| crystal | space group | case | experimental value | theory | result |
|---|---|---|---|---|---|
| InAsS | P21/m | +2.4% uniaxial strain parallel to [100] | - | DFT-HSE06 | volume 23.3 Å^3/atom |
| Ta2Ge | I4/mmm | - | Ta2Ge (phase not stated): resistivity = 330 μΩ cm (298 K) | DFT-PBEsol | intrinsic resistivity at 300 K 20.4 μΩ·cm |
| WNi3Cd2 | P4/mmm | - | - | SevenNet-0 (machine-learned potential) | volume 14.5 Å^3/atom |
| Ti4LiCu | Cmmm | - | - | DFT-HSE06 | volume 15.8 Å^3/atom |